First-principles data

Crystal & Space group & System & Method & Remark & Result \\
\hline
MoPbF$_{6}$ & R$\bar{3}$, no. 148 & - & GGA-PBEsol & - & lowest zone-centre optic mode frequency (negative when imaginary) 60.30 1/cm \\
InCu$_{5}$Te & P4/mmm, no. 123 & - & HSE06 hybrid DFT & - & lowest zone-centre optic mode frequency (negative when imaginary) 73.08 1/cm \\
GaAl$_{2}$LaN$_{4}$ & Pmm2, no. 25 & - & PET-MAD-S 1.6 (machine-learned potential) & - & lowest zone-centre optic mode frequency (negative when imaginary) 107.2 1/cm \\
CaGeIn$_{4}$O$_{8}$ & R3m, no. 160 & - & GGA-PBEsol & - & lowest zone-centre optic mode frequency (negative when imaginary) 88.80 1/cm; one-third of the trace of the high-frequency dielectric tensor 5.308; polarization-averaged long-wavelength refractive index 2.304 \\
BiTlS$_{2}$ & R3m, no. 160 & with the lattice vectors of TlBiSe$_{2}$ & r2SCAN meta-GGA & - & lowest zone-centre optic mode frequency (negative when imaginary) 27.83 1/cm \\
SrCsH$_{2}$F & P4/mmm, no. 123 & +1% equibiaxial strain in (001) & r2SCAN meta-GGA & - & lowest zone-centre optic mode frequency (negative when imaginary) 38.64 1/cm; one-third of the trace of the high-frequency dielectric tensor 2.724; polarization-averaged long-wavelength refractive index 1.650; signed birefringence (n$_{ε}$ − n$_{ω}$) -0.015 \\
CsTlCu2Br3Cl & P1 & - & r2SCAN meta-GGA & - & lowest zone-centre optic mode frequency (negative when imaginary) 19.62 1/cm; one-third of the trace of the high-frequency dielectric tensor 3.420; polarization-averaged long-wavelength refractive index 1.849 \\
CdPdY$_{2}$ & P4/mmm, no. 123 & - & PET-OMAD-S (machine-learned potential) & - & lowest zone-centre optic mode frequency (negative when imaginary) 87.98 1/cm \\
Al$_{2}$Mg$_{3}$O$_{6}$ & R3m, no. 160 & with the lattice vectors of Mg$_{3}$Ga$_{2}$O$_{6}$ & GGA-PBEsol & - & lowest zone-centre optic mode frequency (negative when imaginary) 85.15 1/cm; one-third of the trace of the high-frequency dielectric tensor 3.260; polarization-averaged long-wavelength refractive index 1.806; signed birefringence (n$_{ε}$ − n$_{ω}$) -0.033 \\
InHf$_{2}$N & R$\bar{3}$m, no. 166 & - & r2SCAN meta-GGA & - & lowest zone-centre optic mode frequency (negative when imaginary) 83.15 1/cm \\
Ni$_{2}$Mo & P6/mmm, no. 191 & - & DFT-LDA & - & lowest zone-centre optic mode frequency (negative when imaginary) 107.1 1/cm \\
AlAuNb & P$\bar{6}$m2, no. 187 & with the lattice vectors of HfAuAl & HSE06 hybrid DFT & - & lowest zone-centre optic mode frequency (negative when imaginary) 66.91 1/cm \\
ZnFeLa$_{2}$O$_{6}$ & R$\bar{3}$, no. 148 & under an applied pressure of 5 GPa & r2SCAN meta-GGA & doubtful & lowest zone-centre optic mode frequency (negative when imaginary) 16.52 1/cm \\
PtRuO$_{4}$ & Cmmm, no. 65 & - & GGA-PBEsol & - & lowest zone-centre optic mode frequency (negative when imaginary) 82.33 1/cm \\
Ta7Mo & Cmmm & -1.6% biaxial strain in the (010) plane & GGA-PBEsol & - & lowest zone-centre optic mode frequency (negative when imaginary) 99.06 1/cm \\
MoV$_{2}$Nb$_{2}$Ta & Cmmm, no. 65 & - & MACE-MPA-0 (machine-learned potential) & - & lowest zone-centre optic mode frequency (negative when imaginary) 46.85 1/cm \\
ZrTi2Pd3Zn6 & Imm2 & - & GGA-PBEsol & - & lowest zone-centre optic mode frequency (negative when imaginary) 35.74 1/cm \\
ZrGeO$_{4}$ & Cmmm, no. 65 & -3% equibiaxial strain in (001) & r2SCAN meta-GGA & - & lowest zone-centre optic mode frequency (negative when imaginary) 82.13 1/cm; one-third of the trace of the high-frequency dielectric tensor 4.461; polarization-averaged long-wavelength refractive index 2.112 \\
β-AuSe & C2/m, no. 12 & uniaxial [001] strain of +0.5% & HSE06+D3(BJ) & - & lowest zone-centre optic mode frequency (negative when imaginary) 55.95 1/cm \\
Al$_{2}$InN$_{3}$ & Imm2, no. 44 & - & r2SCAN meta-GGA & - & lowest zone-centre optic mode frequency (negative when imaginary) 169.2 1/cm; direction-averaged lattice contribution to the thermal conductivity at 300 K 84.67 W/(m·K); isotopically pure lattice thermal conductivity κ$_{pure}$ at 300 K, averaged over x, y and z 85.09 W/(m·K) \\
MnSi4 & Im-3m & - & r2SCAN meta-GGA & doubtful & lowest zone-centre optic mode frequency (negative when imaginary) -81.57 1/cm \\
ordered SrGaAlTe$_{0.5}$S$_{3.5}$ & Cm, no. 8 & uniaxial [100] strain of +1.2% & GGA-PBEsol & - & lowest zone-centre optic mode frequency (negative when imaginary) 48.07 1/cm; one-third of the trace of the high-frequency dielectric tensor 5.491; polarization-averaged long-wavelength refractive index 2.343 \\
YNiGa & P-6m2 & - & MACE-MPA-0 (machine-learned potential) & - & lowest zone-centre optic mode frequency (negative when imaginary) 131.8 1/cm \\
Co3PdC & Pm-3m & - & GGA-PBEsol & - & lowest zone-centre optic mode frequency (negative when imaginary) -49.51 1/cm \\